Calculated properties

Within harmonic transition-state theory on optB88-vdW//rev-vdW-DF2, the reaction Ti(CH$_3$)Cl$_3$* → TiCl$_3$* + CH$_3$* on Al-terminated Al$_3$Ti(110) precovered with 7.1 CH$_3$ per nm² (slab cell with a surface area of 1.4 nm²) (remark: the same calculation in rev-vdW-DF2 missed its lab check on clean surfaces' barriers; an adsorbed state may be short-lived; the layer has a lower arrangement that the search missed; the saddle has no imaginary mode on a rigid slab; the program warned about an electronic state; the search may have missed a lower arrangement of the layer; the layer is metastable; a lower path may have been missed; may be too fast, as any rise to the separated fragments isn't counted) is found to have a log10 of the rate constant of the forward reaction in s⁻¹ at 200 °C of -2.6, a log10 of the rate constant of the forward reaction in s⁻¹ at 300 °C of -0.1 and a log10 of the rate constant of the forward reaction in s⁻¹ at 400 °C of 1.7.
the reaction Mo(PF3)6* → Mo(PF3)5* + PF3* on Mo(110) precovered with 4.6 N per nm² (1.75 nm² cell) was studied in harmonic transition-state theory on r²SCAN+rVV10//rev-vdW-DF2 (remark: the same calculation in rev-vdW-DF2 missed its lab check on clean surfaces' barriers; the layer rearranges into a higher form than its reference, and a lower one may exist; the search may have missed a lower arrangement of the layer; only an estimate, as no saddle converged), where its log10 of the rate constant of the forward reaction in s⁻¹ at 200 °C equals -8.3, its log10 of the rate constant of the forward reaction in s⁻¹ at 300 °C equals -4.6, its log10 of the rate constant of the forward reaction in s⁻¹ at 400 °C equals -2.0 and its log10 of the probability of reaction per impinging gas molecule at 300 °C, provided the layer does not block it equals -15.9.
Within harmonic transition-state theory on r²SCAN+rVV10//rev-vdW-DF2, the dissociation of adsorbed Rh(CH$_2$CHCH$_2$)$_3$ into adsorbed Rh(CH$_2$CHCH$_2$)$_2$(CH$_2$CHCH) and H on O-precovered Rh(111) (10.2 O atoms per nm²) (slab cell with a surface area of 1.57 nm²) (remark: the same calculation in rev-vdW-DF2 missed its lab check on clean surfaces' barriers; an adsorbed state may be short-lived; the slab's lower magnetic state isn't used; may be too fast, as any rise to the separated fragments isn't counted) is found to have a log10 of the rate constant of the forward reaction in s⁻¹ at 200 °C of 6.8, a log10 of the rate constant of the forward reaction in s⁻¹ at 300 °C of 7.8 and a log10 of the rate constant of the forward reaction in s⁻¹ at 400 °C of 8.6.
the reaction Ir(acac)(CO)2* → Ir(acac)(CO)* + CO* on Ir(111) precovered with 2.5 acac per nm² (1.61 nm² cell, acac: acetylacetonate) was studied in harmonic transition-state theory on rev-vdW-DF2 (remark: this method missed its lab check on clean surfaces' barriers; may be too fast, as any rise to the separated fragments isn't counted), where its log10 of the rate constant of the forward reaction in s⁻¹ at 200 °C equals 11.8, its log10 of the rate constant of the forward reaction in s⁻¹ at 300 °C equals 12.1, its log10 of the rate constant of the forward reaction in s⁻¹ at 400 °C equals 12.3 and its log10 of the probability of reaction per impinging gas molecule at 300 °C, provided the layer does not block it equals 0.0.
Within harmonic transition-state theory on r²SCAN+rVV10//rev-vdW-DF2, the step CH$_3$CH$_2$OH* → CH$_3$CH$_2$O* + H* on DMPD-precovered Ru(0001) (1.3 DMPD/nm²) (1.59 nm² cell, dmpd: 2,4-dimethylpentadienyl) (remark: the same calculation in rev-vdW-DF2 missed its lab check on clean surfaces' barriers) is found to have a log10 of the rate constant of the forward reaction in s⁻¹ at 200 °C of 8.2, a log10 of the rate constant of the forward reaction in s⁻¹ at 300 °C of 9.0, a log10 of the rate constant of the forward reaction in s⁻¹ at 400 °C of 9.6 and a log₁₀(k_−1/s⁻¹), reverse step, per site with θ = 1 for each reacting adsorbate, T = 300 °C of 2.2.
the dissociation of adsorbed NH$_3$ into adsorbed NH$_2$ and H on the N-covered, Si-terminated TaSi$_2$(10$\bar{1}$2) surface (7.9 N nm⁻²) (slab cell with a surface area of 1.53 nm²) was studied in harmonic transition-state theory on rev-vdW-DF2 (remark: this method missed its lab check on clean surfaces' barriers; the surface itself rearranges; the barrier may be too high, as the path starts above the reactants' lowest state; the layer rearranges into a higher form than its reference, and a lower one may exist; the search may have missed a lower arrangement of the layer; may include a further rebuilding of the surface), where its log10 of the rate constant of the forward reaction in s⁻¹ at 200 °C equals 0.1, its log10 of the rate constant of the forward reaction in s⁻¹ at 300 °C equals 2.4, its log10 of the rate constant of the forward reaction in s⁻¹ at 400 °C equals 4.0 and its log₁₀(k_−1/s⁻¹), reverse step, per site with θ = 1 for each reacting adsorbate, T = 300 °C equals -6.7.
Within harmonic transition-state theory on optB88-vdW//rev-vdW-DF2, the reaction Al(N(CH3)2)2(Cp)* → Al(N(CH3)2)2* + (Cp)* on Al-terminated D023-ZrAl3(110) (remark: the same calculation in rev-vdW-DF2 missed its lab check on barriers) is found to have a log10 of the rate constant of the forward reaction in s⁻¹ at 200 °C of 7.3, a log10 of the rate constant of the forward reaction in s⁻¹ at 300 °C of 8.3, a log10 of the rate constant of the forward reaction in s⁻¹ at 400 °C of 9.0, a log₁₀(k_−1/s⁻¹), reverse step, per site with θ = 1 for each reacting adsorbate, T = 300 °C of 5.3 and a log₁₀ of the surface reaction probability per collision from the gas phase at 300 °C of 0.0.
the reaction AlH(N(CH3)3)* → Al(N(CH3)3)* + H* on Al/Cu-terminated θ-CuAl2(101) was studied in harmonic transition-state theory on r²SCAN+rVV10//rev-vdW-DF2 (remark: the same calculation in rev-vdW-DF2 missed its lab check on barriers), where its log10 of the rate constant of the forward reaction in s⁻¹ at 200 °C equals 11.1, its log10 of the rate constant of the forward reaction in s⁻¹ at 300 °C equals 11.5, its log10 of the rate constant of the forward reaction in s⁻¹ at 400 °C equals 11.7 and its log₁₀(k_−1/s⁻¹), reverse step, per site with θ = 1 for each reacting adsorbate, T = 300 °C equals 8.0.
the reaction Ni(CO)* → Ni* + CO* on Al/Ni-terminated NiAl(110) precovered with 4.3 Al(CH$_3$) per nm² (slab cell with a surface area of 0.94 nm²) was studied in harmonic transition-state theory on rev-vdW-DF2 (remark: this method missed its lab check on clean surfaces' barriers; the barrier may be too high, as the path starts above the reactants' lowest state), where its log10 of the rate constant of the forward reaction in s⁻¹ at 200 °C equals -6.8, its log10 of the rate constant of the forward reaction in s⁻¹ at 300 °C equals -3.3, its log10 of the rate constant of the forward reaction in s⁻¹ at 400 °C equals -0.9 and its log₁₀(k_−1/s⁻¹), reverse step, per site with θ = 1 for each reacting adsorbate, T = 300 °C equals 1.8.
the reaction CH2C(C)C(C)CH2* → 2 CH2CC* on Al/Ru-terminated RuAl(110) was studied in harmonic transition-state theory on RPBE//rev-vdW-DF2, where its log10 of the rate constant of the forward reaction in s⁻¹ at 200 °C equals 4.2, its log10 of the rate constant of the forward reaction in s⁻¹ at 300 °C equals 6.0, its log10 of the rate constant of the forward reaction in s⁻¹ at 400 °C equals 7.2 and its log₁₀(k_−1/s⁻¹), reverse step, per site with θ = 1 for each reacting adsorbate, T = 300 °C equals 8.2.
Within harmonic transition-state theory on RPBE//rev-vdW-DF2, bond scission in SiH$_3$N(C(CH$_3$)(NCH(CH$_3$)$_2$))(CH(CH$_3$)$_2$)* giving iPr-amd* + SiH$_3$* on CoSi$_2$(110) with mixed Co/Si termination (iPr-amd: N,N'-diisopropylacetamidinate) (remark: a lower, chelated state may have been missed; the path may rise further; it probably has a faster way to split; only an estimate, as no saddle converged; the reactant is unbound in this method, so this means little) is found to have a log10 of the rate constant of the forward reaction in s⁻¹ at 200 °C of 12.5, a log10 of the rate constant of the forward reaction in s⁻¹ at 300 °C of 12.4 and a log10 of the rate constant of the forward reaction in s⁻¹ at 400 °C of 12.4.
Within harmonic transition-state theory on r²SCAN+rVV10//rev-vdW-DF2, the reaction SiI2OCH(CH2N(CH3)2)(CH3)* → SiIOCH(CH2N(CH3)2)(CH3)* + I* on Ni/Si-terminated NiSi(010) (axes b < a < c) (remark: the same calculation in rev-vdW-DF2 missed its lab check on barriers; the surface itself rearranges) is found to have a log10 of the rate constant of the forward reaction in s⁻¹ at 200 °C of 11.1, a log10 of the rate constant of the forward reaction in s⁻¹ at 300 °C of 11.4 and a log10 of the rate constant of the forward reaction in s⁻¹ at 400 °C of 11.6.
Within harmonic transition-state theory on RPBE//rev-vdW-DF2, the reaction Hf(MeCp)2(NH2)* → Hf(MeCp)2* + NH2* on Hf/N-terminated HfN(100) is found to have a log10 of the rate constant of the forward reaction in s⁻¹ at 200 °C of 5.5, a log10 of the rate constant of the forward reaction in s⁻¹ at 300 °C of 6.9, a log10 of the rate constant of the forward reaction in s⁻¹ at 400 °C of 8.0 and a log₁₀(k_−1/s⁻¹), reverse step, per site with θ = 1 for each reacting adsorbate, T = 300 °C of 8.3.
the elementary step AlHCl* → AlCl* + H* on the Al/Cu-terminated η2-CuAl(001) surface, with cell axes ordered b < c < a was studied in harmonic transition-state theory on RPBE//rev-vdW-DF2, where its log10 of the rate constant of the forward reaction in s⁻¹ at 200 °C equals 3.2, its log10 of the rate constant of the forward reaction in s⁻¹ at 300 °C equals 4.9, its log10 of the rate constant of the forward reaction in s⁻¹ at 400 °C equals 6.1 and its log₁₀(k_−1/s⁻¹), reverse step, per site with θ = 1 for each reacting adsorbate, T = 300 °C equals 8.2.
the reaction of adsorbed Al(CH$_3$)$_3$ with adsorbed NiCl$_2$ to form adsorbed Al(CH$_3$)$_3$Cl and NiCl on Ni(111) was studied in harmonic transition-state theory on rev-vdW-DF2 (remark: this method missed its lab check on barriers; only an estimate, as no saddle converged), where its 200 °C forward rate constant per site at unit coverages, log10(k/s⁻¹) equals 6.5, its 300 °C forward rate constant per site at unit coverages, log10(k/s⁻¹) equals 7.4 and its 400 °C forward rate constant per site at unit coverages, log10(k/s⁻¹) equals 8.0.
Within harmonic transition-state theory on optB88-vdW//rev-vdW-DF2, the reaction Ti(N(CH3)2)2Cl2* → Ti(N(CH3)2)Cl2* + N(CH3)2* on Al-terminated γ-TiAl(110) precovered with 5.8 C2H5 per nm² (1.37 nm² cell) (remark: the same calculation in rev-vdW-DF2 missed its lab check on clean surfaces' barriers; the surface itself rearranges; the layer rearranges into a higher form than its reference, and a lower one may exist; may include a further rebuilding of the surface; only an estimate, as no saddle converged; may be too fast, as any rise to the separated fragments isn't counted) is found to have a log10 of the rate constant of the forward reaction in s⁻¹ at 200 °C of -23.5, a log10 of the rate constant of the forward reaction in s⁻¹ at 300 °C of -17.5, a log10 of the rate constant of the forward reaction in s⁻¹ at 400 °C of -13.3 and a log10 of the probability of reaction per impinging gas molecule at 300 °C, provided the layer does not block it of -28.4.
Within harmonic transition-state theory on rev-vdW-DF2, the decomposition of WO$_2$Cl$_2$* to WOCl$_2$* + O* over silicon-terminated tetragonal WSi$_2$(112) with preadsorbed tungsten (18.5 atoms/nm²) (slab cell with a surface area of 1.24 nm²) (remark: this method missed its lab check on clean surfaces' barriers; the surface itself rearranges; an adsorbed state may be short-lived; it may split as it lands; the barrier may be too high, as the path starts above the reactants' lowest state; the layer is metastable; only an estimate, as no saddle converged; may be too fast, as any rise to the separated fragments isn't counted; further bonds break past the saddle) is found to have a log10 of the rate constant of the forward reaction in s⁻¹ at 200 °C of 0.8, a log10 of the rate constant of the forward reaction in s⁻¹ at 300 °C of 3.0 and a log10 of the rate constant of the forward reaction in s⁻¹ at 400 °C of 4.5.
Within harmonic transition-state theory on optB88-vdW//rev-vdW-DF2, the reaction CH3CH2CH2CH3* → CH3CH2CH2CH2* + H* on Al-terminated Ni2Al3(10-11) (remark: the same calculation in rev-vdW-DF2 missed its lab check on barriers) is found to have a log10 of the rate constant of the forward reaction in s⁻¹ at 200 °C of 0.4, a log10 of the rate constant of the forward reaction in s⁻¹ at 300 °C of 2.4, a log10 of the rate constant of the forward reaction in s⁻¹ at 400 °C of 3.8, a log₁₀(k_−1/s⁻¹), reverse step, per site with θ = 1 for each reacting adsorbate, T = 300 °C of -1.4 and a log₁₀ of the surface reaction probability per collision from the gas phase at 300 °C of -8.8.